HSE06 on r2SCAN geometries predicts that an O atom (bonded to 3 Ga at 1.87 to 1.92 Å) (the lower in coupling of 2 such) in amorphous gallium zinc oxide with an atomic Ga:Zn ratio of 2:1 (quenched structure 7, no defects) (remark: such values missed their lab check; a learned potential made the glass) has a C_Q(¹⁷O) of 5.71 MHz.

rev-vdW-DF2 gives the reaction Ir(CH$_2$CHCH$_2$)$_3$* + O* → Ir(CH$_2$CHCH$_2$)$_2$(CH$_2$CHCH)* + OH* on Ir(211) precovered with 7.7 O per nm² (surface cell area 1.82 nm²) (remark: this method missed its lab check on clean surfaces' barriers; a lower path, on which other bonds change too, may exist; it binds differently on the clean surface; the clean surface's cell may differ in width) a transition-state energy relative to that on the clean surface, both referenced to the gas phase of 3.85 eV.

r2SCAN + transition-state theory with a kT/h prefactor gives a near-interface Ga dangling bond with three N back-bonds at Al$_2$O$_3$/Al$_{0.25}$Ga$_{0.75}$N(0001) (0.9 Å into the Al0.25Ga0.75N from interface 1, the Ga face, (0001), of Al0.25Ga0.75N against Al2O3, total charge 0, reaction: among the atoms of Ga-F + H2O, a step that breaks Ga-F, O-Al, Al-F and O-H and forms O-H, Al-O and Al-F) (remark: one path at one site in one model; a more direct path may be much lower; the reactants have a lower arrangement; not checked against measurements) a log10 k$_f$ (k$_f$ in s⁻¹, ZPE-corrected) at 125 °C of 2.7 and a log10 k$_f$ (k$_f$ in s⁻¹, ZPE-corrected) at 400 °C of 7.1.

r²SCAN predicts that an In atom (bonded to 6 O; to 5 O without the defect; 2.83 Å from the defect) at an O vacancy holding one H (charge +1; as H on metal; the missing O was bonded to 4 In; nearest metals In at 1.9 Å, In at 2.4 Å, In at 2.4 Å, In at 2.8 Å and Zn at 3.5 Å) in amorphous In-Zn oxide (In:Zn = 2:1) (remark: such values missed their lab check, which had only other elements; a learned potential made the glass) has a ¹¹⁵In NMR quadrupolar coupling parameter C_Q of 377 MHz and an asymmetry η$_Q$ of the quadrupole coupling tensor of 0.42.